Sc4In3N7 (R3m) was studied in PET-OMAD-S (machine-learned potential), where its formation energy per atom equals -1.11 eV atom⁻¹.
Within PET-OMAD-S (machine-learned potential), BiSb3Se3Te3 (Cm) (remark: doubtful: it includes the strain energy of another functional's geometry) is found to have a formation energy per atom of -0.15 eV atom⁻¹.
SiO2 (P6322) was studied in DFT-PBEsol, where its formation energy per atom equals -2.85 eV atom⁻¹. As measured, SiO2 (amorphous, glass) has a formation enthalpy of -903.49 kJ/mol.
SnPbSTe (R3m) was studied in DFT-PBE (remark: doubtful: it includes the strain energy of another functional's geometry), where its formation energy per atom equals -0.37 eV atom⁻¹.